Calculated properties

formula & method & nearest-neighbour C_ads–Mo_surf distance [angstrom] & nearest-neighbour H_ads–Mo_surf distance [angstrom] & maximum C-C bond length within the adsorbate [angstrom] & longest intra-adsorbate C-H bond length [angstrom] \\
\hline
CH3CHCHC/Mo(110) adsorption system & rev-vdW-DF2 & 2.07 & 2.04 & 1.51 & 1.15 \\